DFT results

compound, symmetry, method, remark, energy of mixing from YbNi2P2 and YbNi2As2 in the I4/mmm structure [meV/atom]
YbNi2AsP, No. 42, DFT (LDA), doubtful: it includes the strain energy of another functional's geometry, 8.640